Calculations on neutral Oᵢ in Na₂B₂Se₇ (space group P1̄) (simulation box of 44 atoms) with HSE06 yield a largest displacement of a host atom of 0.828 angstrom.

With PBEsol, we obtain for a neutral Te interstitial in Zr4InTe8 (space group R-3m) (26-atom cell, from the pure elements) an energy of formation of 1.15 eV.

Calculations on a (112̄0)-oriented BiInCsH surface (space group P3m1) (9.5 Å thick) with MVS yield a valence band maximum below the vacuum level of 3.94 eV.

Calculations on Cl_Se in NaSe (space group P6₃/mmc) (sublattice concentration 1/16) with HSE06 yield a calculated largest eigenvalue gap in the neighborhood of the Fermi level of 0.708 eV, a calculated occupied-unoccupied gap of 0.643 eV, a net μ_spin per cell of 1 Bohr magnetons and a largest local spin magnetic moment μ_spin of 0.460 Bohr magnetons.

Calculations on B₄AlSbP₂As₂ (space group Imm2) with PET-MAD-S 1.6 (machine-learned potential) yield a speed of sound (shear waves, polycrystal) of 4.484 km s⁻¹ and a θD^el of 597.1 K.

With r2SCAN+rVV10, we obtain for a (110)-oriented AgNiSc₂ surface (space group P4/mmm) (9.0 Å thick) a DOS within ~0.2 eV of EF of 0.833 states/eV per atom.

Calculations on Fe2IrAl3 (space group P4/mmm) with MACE-MPA-0 (machine-learned potential) (remark: without LO-TO splitting) yield a highest optical phonon frequency at Γ of 327 1/cm.

Calculations on a (010)-oriented Ba₂CN₂I₂ surface (space group C2/m) (7.1 Å thick) with HSE06 yield an E_surf of 0.21 J/m².

With r2SCAN+D3(BJ)+SOC, we obtain for the (010) surface of AgCuAu2Sn2 (space group Cmme) (13.3 Å film) (remark: doubtful: it includes the strain energy of another functional's geometry) an E_surf of 1.08 J/m².

Calculations on neutral Vac_Pt in Au₃Pt (space group C2/m) (simulation box of 32 atoms) with HSE06 yield a DOS within ~0.4 eV of EF of 0.217 states/eV per atom.

Calculations on the (110) surface of CsCl-type CsH (space group Pm-3m) (15.8 Å film) with r2SCAN (remark: doubtful: the cell, or its vacuum, may be too small for this result) yield an E_vac − E_CBM of 0.39 eV.

Calculations on W₂Ca₃N₆ (space group I4/mmm) with PBEsol yield a DOS within ~0.4 eV of EF of 0.094 states/eV per atom, a G_VRH of 70.65 GPa, a VRH-averaged elastic modulus E of 183.3 GPa, a C11 of 272.8 GPa, a C12 of 150.5 GPa and a C13 of 82.15 GPa.

Calculations on neutral Vac_Se in Hg₂CdSeTe₂ (space group Cm) (36-atom host supercell, chemical potentials taken from the elemental phases) with PBEsol yield an energy of formation of 2.05 eV.

With HSE06, we obtain for the (010) surface of Ba2SeTe (space group Pmmn) (6.8 Å film) a valence band maximum below the vacuum level of 4.66 eV.

Calculations on a neutral W vacancy in Y3WO7 (space group C2221) (44-atom cell) with PBEsol yield a DOS within ~0.4 eV of EF of 0.412 states/eV per atom.

Calculations on Pb_Bi in BiGaPt₅ (space group P4/mmm) (sublattice concentration 1/4) with HSE06 yield an energy of substitution of 0.00 eV.

Calculations on Sn₂Se₃Te (space group Pmn2₁) with r2SCAN+D3(BJ)-ATM yield a formation enthalpy of -0.35 eV per atom.

Calculations on Ge substituting for Sb in ScSbO4 (space group I41md) (1 in 4) with PBEsol yield a calculated largest eigenvalue gap in the neighborhood of the Fermi level of 1.333 eV and a calculated occupied-unoccupied gap of 0.000 eV.

Calculations on In_Sn in Sn₂GaMg₉ (space group P4/mmm) (sublattice concentration 1/8) with r2SCAN yield an energy of substitution of 0.18 eV.

Calculations on neutral Ba_Mn in Zn₂MnBa₂As₂O₂ (space group I4/mmm) (simulation box of 36 atoms) with PBEsol yield a DOS within ~0.4 eV of EF of 0.198 states/eV per atom, a spin polarization near the Fermi level of -40.04 % and a net μ_spin per cell of 13.4 Bohr magnetons.

With LDA, we obtain for W_Pb in galena (PbS) (sublattice concentration 1/16) (remark: doubtful) an energy of substitution of 3.35 eV.

With PBEsol, we obtain for In_Mg in ZnPdMgBa (space group R3m) (sublattice concentration 1/8) an energy of substitution of -0.21 eV.

With HSE06, we obtain for a (100)-oriented SnMgP surface (space group P4/nmm) (8.8 Å thick) (remark: doubtful: it includes the strain energy of another functional's geometry) an E_surf of 0.48 J/m².

With sX-LDA, we obtain for a (100) thin film of TlHF₂ (film thickness ~9 Å, plane indexed on the ordered lattice) a valence band maximum below the vacuum level of 7.59 eV.